First-principles data

PBE run on Sb₂O₅ (space group C2/c), As_Sb center, 1 out of 8 finished: substitutional energy = 1.24 eV
PBE run on BiSbSeTe₂, neutral Te_Sb center in a sheet, calculated in a cell of 20 atoms finished: electron work function = 4.59 eV
PBE run on RuAl₂ (space group I4/mmm), Fe_Ru center, (001)-oriented, in-plane biaxial strain of -0.5%, 1 of 9 sites doped (remark: doubtful) finished: net spin magnetic moment per cell = 0.296 Bohr magnetons, highest spin magnetic moment among all atomic sites = 0.463 Bohr magnetons
PBEsol+D3(BJ) run on Mg₃Cd₃SeTe₅ (space group Cm) (remark: doubtful: it includes the strain energy of another functional's geometry) finished: ΔEf = -0.54 eV atom⁻¹